DFT results

Calculations on Ba7 Hg1 O28 Sr6 (P1, No. 1) with r2SCAN yield a net moment of 0.0 μB per atom.
With r2SCAN+rVV10, we obtain for Al1 In2 Sb3 (P4₂/mnm, No. 136) a net moment of 0.0 μB per atom.
Calculations on Ba1 F30 K6 Th6 (R3̄, No. 148) with r2SCAN yield a volume of 16 Å³ per atom.
With HSE06, we obtain for Ce1 Hf2 Mn2 O8 (C2/m, No. 12) a net moment of 0.0 μB per atom.
Calculations on Ba1 Ge1 (I4₁/amd, No. 141) with r2SCAN+rVV10 yield a bulk modulus of 31 GPa.
Calculations on Cu1 Sn3 Te4 Zr4 (P4̄2m, No. 111) with PBEsol yield a net moment of 0.0 μB per atom.
With r2SCAN, we obtain for AlB2-type ThAl₂ a spin polarisation of the current, negative for the minority spin of 0.00 %, a lowest plasma frequency of any direction of 1.94 eV, a highest plasma frequency of any direction of 2.28 eV, a resistivity times mean free path of 57.3 10⁻¹⁶ Ω m², a resistivity times mean free path, along the best axis of 52.8 10⁻¹⁶ Ω m² and a resistivity times mean free path, along the worst axis of 68.9 10⁻¹⁶ Ω m².
Calculations on Cu1 Li1 Te2 Zn1 (P4̄m2, No. 115) with HSE06 yield an energy of formation of -0.6 eV per atom.
With r2SCANh, we obtain for Ge5 Si3 (P4̄3m, No. 215) a volume of 22 Å³ per atom.
With the study of doping limits (r2SCAN+rVV10, against HSE06's band edges), we obtain for Ge9 Sn1 (P2₁, No. 4) a p-type doping limit above the valence-band top of -1.60 eV and a n-type doping limit below the conduction-band bottom of -0.58 eV.
With r2SCAN+rVV10, we obtain for alpha-Hg a net moment of 0.0 μB per atom.
With r2SCAN, we obtain for Cr1 Na1 O4 Ti1 (P2₁/c, No. 14) a density of 4.37 g/cm³, an energy above competing phases of -9 meV/atom and a cohesive energy of 5.70 eV/atom.
With r2SCAN, we obtain for Na2BiSbO6 (R3) a net moment of 0.0 μB per atom.
With r2SCAN+rVV10, we obtain for Zr15Ag2Hg2Sn (P42/m) a shear modulus of 60 GPa and a Young's modulus of 153 GPa.
With HSE06, we obtain for Cu1 Dy1 O2 (P6₃/mmc, No. 194) (remark: 4f levels left out) a calculated least direct gap of 4.04 eV and a calculated band gap with spin-orbit coupling of 3.91 eV.
With r2SCAN, we obtain for Ca3 O1 Zn1 (Pm3̄m, No. 221) a net moment of 0.0 μB per atom.